Simulation summary

According to HSE06 hybrid DFT, orthorhombic WPtGe (Pnma) (remark: doubtful: the cell's symmetry or starting geometry may have kept it from a lower structure) has a volume of 15 Å³ per atom.
According to HSE06 hybrid DFT, tetragonal NaBaAgTiS<sub>4</sub> (I-4) has a formation energy per atom of -1.4 eV/atom.